Simulation summary

Within r²SCAN, Zr substituting for W in hexagonal WC (P-6m2) (1 in 18) is found to have an a-axis length of 2.929 Å, a unit cell dimension c of 2.843 Å, an average bond length at the dopant site (6 nearest neighbors) of 2.286 Å and a relative change in volume per atom of 1.377 %.